{"formula": "pristine copper (111) substrate", "case": "surface Cu atom (bonded to 9 Cu, and to C of the adsorbate; 0.1 Å above the adsorbate-free surface's top heavy atom; one of 3 alike) beside intact adsorbed CF, areal coverage of 1.14 per square nanometer", "xc": "r2SCAN on r2SCAN+rVV10 geometries", "ground-state q_Bader(Cu) [e]": 0.12, "final-state Bader charge of Cu, including the core-hole charge [e]": 0.57}
{"formula": "hexagonal Os (osmium)", "sg": "P6₃/mmc, no. 194", "case": "copper diffusion by exchange with a vacancy, substituting for Os, as a complex with a vacant Os site", "xc": "DFT-r2SCAN", "QTAIM charge of Cu in the ground-state configuration [e]": 0.19, "m_Cu, lowest-energy state [μB]": 0.0, "ΔV_rel (ground state) [Å³]": -5.5, "minimum Cu-Os distance in the ground state [angstrom]": 2.65}